DFT results

a free-standing (100) film of 8 cation layers cut from tetragonal (P42/nmc) Hf0.5Zr0.5O2, indexed on a 3.6 × 3.6 × 5.2 Å cell, Hf and Zr in alternate planes, with 4 H2O taken up on each face per 37 Å² cell; PBEsol on r²SCAN+rVV10 geometries (remark: not checked against measurements; it may have no barrier to the lower form; only metastable); energy measured from the monoclinic (P21/c) bulk and a reservoir of free H2O at 0 K -61.0 meV per cation